Calculated properties

Mo2La2O7 (I4_1/a, no. 88) was studied in r²SCAN+U, where its maximum local magnetic moment equals 1.18 μ_B, its saturation magnetization equals 0.31 T and its FM stabilisation energy against the most favourable competing order equals 17 meV per magnetic atom.